[SevenNet-l3i5+D3(BJ) (machine-learned potential)] PbCd4S4Se in I-4m2, No. 119: ΔHf = -0.59 eV atom⁻¹
[PBEsol] HfNbTi2O8 in Cmmm, No. 65: ΔHf = -3.06 eV atom⁻¹
[r²SCAN] HfIr2 in Fd-3m, No. 227: ΔHf = -0.72 eV atom⁻¹
[PBEsol] ScTaPd2Ga2 in Pmc21, No. 26: ΔHf = -0.60 eV atom⁻¹
[optB88-vdW] ReSTe in R3m, No. 160: ΔHf = -0.05 eV atom⁻¹
[r²SCAN] SnReS4 in P2/m, No. 10 (remark: doubtful: it includes the strain energy of another functional's geometry): ΔHf = -0.35 eV atom⁻¹
[PBEsol] MgZn3O4 in C2/m (remark: doubtful: it includes the strain energy of another functional's geometry): ΔHf = -1.83 eV atom⁻¹
[MACE-MPA-0+D3(BJ) (machine-learned potential)] MgSnO2 in Pmm2, No. 25, Pmm2-ordered, unlike-pair fraction 67% (remark: doubtful: it relaxed to a cell whose proportions differ from the given one's by over 8%): ΔHf = -1.95 eV atom⁻¹
[PET-OMat-S (machine-learned potential)] Hf2SiN3 in C2/m, No. 12: ΔHf = -1.05 eV atom⁻¹
[PBE+D3(BJ)] NbSSe in R3m, No. 160: ΔHf = -1.01 eV atom⁻¹
[PBEsol] WP in P-6m2: ΔHf = -0.48 eV atom⁻¹
[PET-OMAD-S (machine-learned potential)] TiHfCN in P4/mmm: ΔHf = -1.49 eV atom⁻¹
[r2SCAN+D3(BJ)] ordered WS0.75SeTe0.25 in Cm, No. 8: ΔHf = -0.66 eV atom⁻¹
[rev-vdW-DF2] CoCu in C2/m, No. 12 (remark: doubtful: it includes the strain energy of another functional's geometry): ΔHf = 0.14 eV atom⁻¹
[LAK] Ag3In3SnSb in Pm, No. 6 (remark: doubtful: it includes the strain energy of another functional's geometry): ΔHf = 0.14 eV atom⁻¹
[WC] ZrRh in Pm-3m, No. 221: ΔHf = -0.77 eV atom⁻¹
[LDA] Cs2LiBiBr6 in P4/mmm, No. 123 (remark: doubtful: it includes the strain energy of another functional's geometry): ΔHf = -1.56 eV atom⁻¹
[SCAN] MgAl2S2Se2 in I41md (remark: doubtful: it includes the strain energy of another functional's geometry): ΔHf = -1.24 eV atom⁻¹
[PBE] Ta3VO10 in Pm, No. 6 (remark: doubtful: it includes the strain energy of another functional's geometry): ΔHf = -2.68 eV atom⁻¹
[rSCAN] HfSnS4 in P-4m2, No. 115 (remark: doubtful: it includes the strain energy of another functional's geometry): ΔHf = -0.91 eV atom⁻¹
[PBE+U] CsMnNiF6 in Imma, No. 74: ΔHf = -2.76 eV atom⁻¹
[PBE] NbSeTe in P63mc (remark: doubtful: it includes the strain energy of another functional's geometry): ΔHf = -0.61 eV atom⁻¹
[PBE+D3(BJ)] Fe2P-type barium chloride: ΔHf = -2.75 eV atom⁻¹ [experiment: BaCl2 (Pnma): formation enthalpy = -855 kJ/mol (298 K)]
[optB86b-vdW] WGe2SiO8 in Cmm2 (remark: doubtful: it includes the strain energy of another functional's geometry): ΔHf = -2.03 eV atom⁻¹